When a (112̄0) slab of PdCo (P6̄m2) (film thickness 7.9 Å) is calculated with PBEsol, the magnetic moment is 1.14 μB per atom.

When a (010) slab of In₂MgSb (Cm) (film thickness 4.1 Å) is calculated with PBEsol, the density of states N(E) averaged over approximately EF ± 0.2 eV is 0.506 states/eV per atom.

We ran WC on a (112̄0) slab of ZnMgTe₂ (P3m1) (film thickness 4.4 Å) (remark: doubtful: it includes the strain energy of another functional's geometry) and found that its specific surface energy is 0.32 J/m2.

When ZnCu₂MgO₄ (Pmmm) is calculated with PBEsol, the bulk modulus K is 187 GPa.

We ran PBE on Zn₂MgCdSe₂Te₂ (Cmm2) and found that its effective mass of electrons is 0.10 m_0.

When As_{S} (site 1 of 7) in Mo₂Ta₂S₇Te (Cm) (7.14% As-doped) is calculated with PBE+D3(BJ), the unit-cell edge length a is 25.20 Å, the b is 3.229 Å, the cell length c is 5.671 Å, the avg. dopant–NN distance (3 neighbors) is 2.558 Å and the change in cell volume per atom is 0.112 %.

When Ta2AsP (Imm2) is calculated with PBEsol, the bulk modulus K is 205 GPa.

We ran MS2 on orthorhombic OsB2 (Pmmn) and found that its density of states N(E) averaged over approximately EF ± 0.2 eV is 0.194 states/eV per atom.